Simulation summary

Sn3HgSbP (001) surface (P21/m), Sb termination above 2 Sn | r2SCAN+rVV10 | work function 4.49 eV
MnW3B4 (100) surface (Pmm2), W2B2 termination above WMnB2 | r2SCAN | work function 4.44 eV
CuYbSi (10-10) surface (P63/mmc), half a layer of Yb termination above CuSi | r2SCAN | work function 2.73 eV
Zr4AlC2 (Cmcm), (010) surface, ending in half a plane of Zr over Zr | r2SCAN | work function 3.00 eV
SnPdSrGe2 (001) surface (I4mm), half a layer of Sr termination above Sn | r2SCAN | work function 2.95 eV
NiPtF2 (R-3m), (01-15) surface, ending in Pt over F | r2SCAN+rVV10 | work function 5.09 eV
Mg2BaLi2Si2 (10-11) surface (R-3m), Li termination above Si | r2SCAN | work function 2.51 eV
GaAg2Mg (100) surface (Fm-3m), half a layer of Ag termination above MgGa | r2SCAN | work function 4.22 eV
Pt2YSi (010) surface (Pnma), half a layer of Pt termination above Pt | r2SCAN | work function 4.52 eV
ZnMg5 (100) surface (P4/mmm), 2 Mg (out of 3 Mg) termination above Mg2Zn | r2SCAN | work function 3.69 eV
YCr2Al20 (Fd-3m), (111) surface, ending in Y over 3 Al | r2SCAN | work function 3.94 eV
AlZn4Y5 (100) surface (P4/mmm), Zn4Al termination above 5 Y | r2SCAN | work function 4.17 eV